PBE0-D3(BJ) on r2SCAN+rVV10 geometries run on glassy SiO2 of low density, reaction Si-O + HCl → Si-Cl + H-O of one molecule with one Si-O bond, one site picked for a low-lying product, d(Si–O) = 1.64 Å, ∠Si–O–Si = 134°, attacked Si bound to 4 O, leaving O to 2 Si (remark: the glass is a bond-switching model) finished: calculated zone-centre energy gap of the cell prior to the molecule's arrival = 8.32 eV, calculated Eg (supercell, Γ, pre-reaction complex) = 7.80 eV, calculated Eg (Γ point, TS) = 7.15 eV, calculated product-state energy gap of the cell at the Gamma point = 7.98 eV
r2SCAN+rVV10 run on polar o-phase (Pca21) ZrO2 (100) film with 6 layers of metal ions and vacuum on both sides, c as the polar axis, adsorbate-free 1×2 supercell of area 51 Å² containing 1 Zn_Zr and 1 V_O, dopants in the second cation layer from the surface (remark: not checked against measurements) finished: dissolution energy of wurtzite ZnO in the host, releasing monoclinic ZrO2 = 1.086 eV per Zn, doping-induced change in the vacuum level difference (dopant-side surface minus opposite surface) = 0.19 eV
HSE06 on r2SCAN geometries run on amorphous In-Zn mixed oxide with a molar In-to-Zn ratio of 1:5, H atom (neighbours Zn at 1.68 Å (which has 3 O), In at 2.21 Å (5 O); nearest O at 2.59 and 2.86 Å) at an O vacancy holding one H (charge +1; as H on metal; the missing O was bonded to 2 In and 2 Zn; nearest metals Zn at 1.9 Å, In at 2.2 Å, In at 2.4 Å, Zn at 2.7 Å and Zn at 3.6 Å) (remark: such values missed their lab check, which had only other elements; a learned potential made the glass) finished: ²H QCC (C_Q) = 0.051 MHz, EFG asymmetry parameter η = 0.31
rev-vdW-DF2 run on amorphous Si3N4 surface carrying 4.3 × 10¹⁴ NH2/cm² and 4.3 × 10¹⁴ NH/cm², band of the antisymmetric Si-N stretch of N bonded to three Si (mixed with the skeletal bend at Si bonded to four N and Si; one mode per cell) at the reacting site after the step N-H* + SiMe3(NMe2) → N-SiMe3* + HNMe2, 1.2 nm² supercell (remark: such values missed their lab check in r2SCAN+rVV10; one small patch, and a learned potential made the glass; the product may have lower forms) finished: harmonic vibrational frequency = 1055 cm-1
PBEsol run on polar orthorhombic (Pca21) Hf0.5Zr0.5O2 with Y on 6.25% of the cation sites and P on 6.25% of the cation sites, σ = 0, single SQS configuration, Hf14Zr14Y2P2O64 (remark: not checked against measurements) finished: K_VRH = 179 GPa, modulus of rigidity (Hill average) = 82 GPa
ωB97M-V/SMD//B3LYP-D4 run on the aqueous cleavage of the Al-O bond of Al(OH)2(H2O)-OAl(OH)2(H2O) (a cluster model of Al2O3) by Cl⁻, 3 further explicit waters, etchant at 1 mol/L, a path on which the metal first binds the new group (remark: this method missed its lab check; includes the metal's uptake of water; the metal may hold too few waters; forms with a further bridge, which can be much lower, were left out) finished: Gibbs free energy of the intermediate (bond intact, new non-water ligand on the metal) relative to the separated reactants at 25 °C = -0.8 kJ/mol, Gibbs energy ΔG of the post-reactive complex relative to the reactants at infinite separation (25 °C) = 10.8 kJ/mol
r2SCAN with a full core hole run on amorphous multicomponent oxide with In, Ga and Zn cations in a mole ratio of 3:1:1, O atom (neighbours In at 2.15 Å (which has 5 O), In at 2.17 Å (5 O), In at 2.27 Å (6 O), In at 2.38 Å (6 O); 2.65 Å from the defect) at an O vacancy (charge +2; the missing O was bonded to 4 In; nearest metals In at 2.2 Å, In at 2.4 Å, In at 2.5 Å, In at 2.8 Å and Zn at 3.3 Å), smeared by 1 eV, energy axis anchored to the peak position measured for ZnO (remark: not checked against measurements; a learned potential made the glass; includes a lasting rearrangement of the glass) finished: O K-edge σ_abs at peak 1 of 3 = 1.15 Mb, peak absorption cross section at the oxygen K edge (2nd peak out of 3) = 0.65 Mb, maximum cross-section of the 3rd of 3 peaks in the O K-edge absorption spectrum = 0.66 Mb
r2SCAN+rVV10 run on HBr/Y2O3(111) (bixbyite phase, coverage 1.5 nm⁻², clean starting surface), surface unit cell of 1.94 nm² finished: q_O from Bader analysis before modification, averaged over surface O that will bond to 1 added H = -1.44 e, Q_Bader (mean, after modification) of surface O bonded to 1 added H = -1.36 e, mean d(O–Y) of intact back bonds, pre-modification, surface O receiving 1 added H = 2.198 Å, average backbond length to Y after the modification for surface O bound to 1 of the added H (intact backbonds only) = 2.413 Å
r2SCAN run on BN (space group F-43m, no. 216), H in an interstitial position next to a C dopant on a B site, charge 0, C3v symmetry, atom: the defect's H, with 1 C and 1 N as neighbours finished: largest principal self-force constant with all other atoms frozen = 27.6 eV/Å², on-site force constant along the intermediate principal axis (all other atoms fixed) = 8.74 eV/Å², self-force constant along the softest principal axis with the rest of the lattice frozen = 8.61 eV/Å², harmonic ZPE(H) − ZPE(D) = 103 meV
PBEsol on r2SCAN+rVV10 geometries run on anatase TiO2 with 1 Mg for Ti and 1 W for Ti in 16 formula units, lowest arrangement found, stress-free, space group Pmm2, the ideal anatase cell's axes a ≤ b (remark: not checked against measurements) finished: average Born effective charge of W along the a axis = 8.29 e, mean W BEC along b = 6.08 e, ⟨Z*cc⟩ of W = 7.47 e, average Born effective charge of O along the a axis = -3.16 e, mean O BEC along b = -3.09 e, ⟨Z*cc⟩ of O = -2.71 e
r2SCAN run on IrO2 (space group P4_2/mnm, no. 136), Be diffusion via vacancies, Ir sublattice, paired with V_Ir, rich limits at the elemental references or the onset of spontaneous vacancy formation, other compounds not considered (remark: this method missed its lab check; a structure wasn't relaxed in its final electronic state; a lower path may be missing; diffusion in real samples may be far faster) finished: Q with thermal equilibrium vacancies (Ir-rich limit) = 7.61 eV, Q with thermal equilibrium vacancies (O-rich limit) = 4.76 eV
r2SCAN run on amorphous In-Ga-Zn oxide (In:Ga:Zn = 1:2:1), O atom (bonded to 1 Ga and 2 Zn at 1.84 to 1.96 Å), defect-free, quenched sample 8 (remark: such values missed their lab check; a learned potential made the glass) finished: ¹⁷O C_Q = 4.72 MHz, EFG asymmetry parameter η = 0.88
HSE06-D3//r2SCAN+rVV10 run on SiHMe3 adsorbed on fluorinated wurtzite ZnO(10-10), with 11.9 F per nm², 0.75 intact molecules per nm² (remark: not checked against measurements; the surface is metastable, as it has a lower form) finished: Ead (negative values indicate attraction to the surface) = -0.68 eV
HSE06 run on O vacancy near the interface of orthorhombic HfO2(100) on amorphous Al2O3, 1.3 Å from interface 1 in a-Al2O3, coordinated by 3 Al (remark: one site in one model; a metastable level; includes a wider rearrangement of the stack; not converged with the cell's size; a lower structure may be missing; this method missed its lab check) finished: defect charge transition energy (+2/+1) above the valence band edge of orthorhombic HfO2 = 4.54 eV, (+2/+1) CTL below the CBM of orthorhombic HfO2 = 1.49 eV, Fermi level above the amorphous Al2O3 VBM at which charge states +2 and +1 have equal formation energy = 4.17 eV, (+2/+1) charge transition level below the CBM of amorphous Al2O3 = 1.27 eV
DD-PBE0 on HSE06 geometries run on zinc-blende InP (space group F-43m), C on P's site next to P on In's site, charge 0, spin 1/2, about Cs symmetry, nucleus: In with 4 P at 2.56 to 2.57 Å, 6.57 Å from the atom with the most spin (remark: the isotropic part lacks core polarization) finished: ¹¹⁵In isotropic hyperfine constant = 93.0 MHz, axial hyperfine parameter b for indium-115 (with A∥ = a + 2b) = 2.98 MHz
rev-vdW-DF2 run on the reaction N2H4* → NH2NH* + H* on Ru(0001) precovered with 5.9 C2H5 per nm², 1.02 nm² cell (remark: not checked against measurements) finished: reaction energy E_rxn, non-interacting separate adsorbates = -0.90 eV